ordered WSe$_{0.25}$S$_{1.75}$ in P6$_3$mc | HSE | theoretical least direct gap: 2.16 eV | theoretical band gap with spin-orbit coupling: 1.66 eV
Ta$_7$Ba$_2$O$_9$S in I4mm | r²SCAN | energy of formation: -2.5 eV/atom
GaAgLi$_2$SiS$_5$ in P2$_1$ | HSE | theoretical band gap: 3.6 eV
BaPb2F6 in Pnma | r2SCAN+U | energy of formation: -3.1 eV/atom
ZnMgAgF$_5$ in C2/c | r²SCAN | energy of formation: -2.7 eV/atom
Ti$_3$GeO$_8$ in C222 | HSE | theoretical band gap: 4.0 eV
ordered GaSe$_{0.75}$S$_{0.25}$ in P3m1 | HSE | volume: 27 Å³/atom
GdBi3O6 in C2/c | HSE | theoretical least direct gap: 3.85 eV
TmMg2SbN4 in P2/c | r2SCAN+rVV10 | energy of formation: -1.0 eV/atom
WCs$_2$O$_4$(100) surface in Fmm2 | r2SCAN+rVV10 | ionization energy: 6.6 eV
Ta$_4$Zr$_3$Ba$_8$O$_{24}$ in R$\bar{3}$m | HSE | theoretical least direct gap: 4.44 eV
Hf$_2$Zr$_5$TlC$_6$Bi in P3m1 | r²SCAN | energy of formation: -0.9 eV/atom
ZnTa$_5$(103) surface in P4/mmm | r²SCAN | surface energy: 2.5 J/m2
Ga$_3$Ba$_7$ in P6$_3$mc | r2SCAN+rVV10 | density: 4.23 g/cm³ | energy above competing phases: 67 meV/atom | cohesive energy: 2.71 eV/atom | states at Fermi level: 0.71 per eV per atom
Ce$_2$SrO$_4$ in Cc, neutral Sr vacancy (VSr) | r²SCAN | change of the net moment by a vacancy: -2 μB
SnGa$_{16}$Co$_{15}$ in Fm$\bar{3}$m | r²SCAN | bulk modulus: 166 GPa